Computed values

crystal; symmetry; case; functional; remark; formation energy [eV per atom]
Mg2Ag3In; P-3m1; -; HSE06 hybrid DFT; doubtful: it includes the strain energy of another functional's geometry; -0.20
V2SnPt2Se10; Cm; sheet, 1 layer; MACE-MPA-0 (machine-learned potential); doubtful: it includes the strain energy of another functional's geometry; -0.46
Ta5Ge; Cmmm; -; PET-OMat-S (machine-learned potential); -; -0.09
Sc3HfO; Cm; -; MACE-MPA-0 (machine-learned potential); -; -1.23
Cd2SPo; I-42d; -; HSE06 hybrid DFT; -; -0.57
Ir5Rh4; Immm; -; HSE06 hybrid DFT; doubtful: it includes the strain energy of another functional's geometry; -0.01
Sr2AlGeP; P2_1/m; -; r2SCAN meta-GGA; -; -0.87
PdPtGe; I-4m2; -; r²SCAN-L; doubtful: it includes the strain energy of another functional's geometry; -0.39
Bi2Se3O10; C2/c; -; DFT (PBEsol); -; -1.01
Ag2PO4; Fddd; -; SOGGA; doubtful: it includes the strain energy of another functional's geometry; -1.20
MgSnZn2O4; Cm; -; DFT (PBEsol); -; -1.59
TaNbCo2P2; Pmn2_1; -; SevenNet-l3i5 (machine-learned potential); -; -0.89